Pd₃Ga (space group Pm3̄m) by GGA-PBEsol → bulk modulus 190 GPa
Zn2SiTe4 (space group I-42m) by r²SCAN → bulk modulus 34 GPa
LiSb₃O₄Br₂ (space group Amm2), fixed LiSb₃O₄Cl₂ cell by GGA-PBEsol → bulk modulus 74 GPa
CuAlS₂ (space group P4₂/m) by GGA-PBEsol → bulk modulus 14 GPa [experiment: CuAlS2 (chalcopyrite, I-42d): bulk modulus 99 GPa]
Na2TiWN4 (space group I-4) by HSE → bulk modulus 74 GPa
Nb5Se3S (space group Cm) by MACE-MPA-0 (machine-learned potential) → bulk modulus 125 GPa
Ba₈InN₄ (space group R3̄m) by PET-OMat-S (machine-learned potential) → bulk modulus 16 GPa
V₂CrCo₉ (space group P4/mmm) by r²SCAN → bulk modulus 282 GPa
PbAl₂S₄ (space group I422) by PET-MAD-S 1.6 (machine-learned potential) → bulk modulus 43 GPa
Mn₅Ge (space group P6̄2m) by GGA-PBEsol → bulk modulus 283 GPa
La₄GePTe₂ (space group Imma), Imma configuration, 62% heteroatomic pairs by GGA-PBEsol → bulk modulus 65 GPa
CS₂ (space group Pa3̄) by PET-OMat-S+D3(BJ) (machine-learned potential) → bulk modulus 6 GPa